Simulation summary

Compound & Symmetry & Functional & Result \\
\hline
Au$_{2}$PtZn$_{4}$ & R-3m & DFT (r2SCAN) & average DOS within approximately ±0.2 eV of the Fermi level 0.212 states/eV per atom \\
PdNi2Zn & P4/mmm & AM05+SOC & average DOS within approximately ±0.2 eV of the Fermi level 1.047 states/eV per atom; maximum local spin moment 0.525 μB; largest orbital moment magnitude on any atom 0.039 μB \\